* GeH₂(OH)-SiH₃ + OH⁻ + N(CH₃)₄⁺ in water, first intermediate of Ge-Si bond cleavage (cluster model of SiGe), 3 further explicit waters, etchant at 1 mol/L, its parts already together, associative path; at this point: adduct: ωB97M-V/SMD//B3LYP-D4 Wiberg bond order (WBO) of the germanium–silicon bond to the leaving group 0.97, IAO net charge q(Ge) of the central atom 0.65 e, IAO partial charge of the leaving silicon atom 0.39 e